Calculated properties

B3LYP-D4/C-PCM run on TS2 for Ga–N bond cleavage in GaF2(H2O)-NHGa(OH)2(H2O) (GaN cluster model) by aqueous HF2⁻, 3 further explicit waters, etchant at 1 mol/L, a path on which the metal first binds the new group; at this point: Ga-F forms finished: Ga-N distance (bond to the leaving group) = 1.927 Å, magnitude of the imaginary frequency = 98 cm-1, Ga-F distance (forming bond) = 2.919 Å, angle between the forming bond and the bond to the leaving group = 65 degrees